First-principles data

the 6H SiC(0001)B/hexagonal GaS(0001) interface was studied in r²SCAN+rVV10 with HSE06 band edges, where its valence band lineup (SiC measured from GaS) equals 0.88 eV and its conduction band lineup (SiC measured from GaS) equals 1.52 eV.
Within r²SCAN+rVV10 with HSE06 band edges, the tetragonal ZnSnAs2(100)/cubic Ge(100) interface, fit 3 (remark: this method missed its lab check) is found to have a valence band lineup (ZnSnAs2 measured from Ge) of -0.34 eV and a conduction band lineup (ZnSnAs2 measured from Ge) of -0.36 eV.
the cubic Ge(100)/tetragonal ZnGeAs2(100) interface, fit 2 was studied in r²SCAN+rVV10 (remark: this method missed its lab check), where its valence band lineup (Ge measured from ZnGeAs2) equals 0.18 eV and its conduction band lineup (Ge measured from ZnGeAs2) equals -0.05 eV.
Within r²SCAN+rVV10 with HSE06 band edges, the tetragonal InPS4(100)/cubic SrMnO3(111) interface is found to have a valence band lineup (InPS4 measured from SrMnO3) of 1.23 eV and a conduction band lineup (InPS4 measured from SrMnO3) of 2.74 eV.
the monoclinic SrNb2O6(101)/hexagonal CdSe(10-10) interface was studied in r²SCAN+rVV10 with HSE06 band edges, where its valence band lineup (SrNb2O6 measured from CdSe) equals -2.67 eV and its conduction band lineup (SrNb2O6 measured from CdSe) equals 0.38 eV.
Within r²SCAN+rVV10 with HSE06 band edges, the rhombohedral TlErS2(0001)/tetragonal ScVO4(100) interface (remark: 4f levels left out) is found to have a valence band lineup (TlErS2 measured from ScVO4) of 3.96 eV and a conduction band lineup (TlErS2 measured from ScVO4) of 1.63 eV.
I-42d MgSiAs2(110) on I-42d ZnGeAs2(110), fit 2 was studied in r²SCAN+rVV10 with dielectric-dependent hybrid r²SCAN band edges (remark: this method missed its lab check), where its valence band lineup (MgSiAs2 measured from ZnGeAs2) equals -0.74 eV and its conduction band lineup (MgSiAs2 measured from ZnGeAs2) equals 0.26 eV.
Within r²SCAN+rVV10 with HSE06 band edges, the tetragonal Ga2AsP(001) [zincblende (100)]/cubic GaP(100) interface, fit 2 (remark: not checked against measurements) is found to have a valence band lineup (Ga2AsP measured from GaP) of 0.33 eV and a conduction band lineup (Ga2AsP measured from GaP) of -0.12 eV.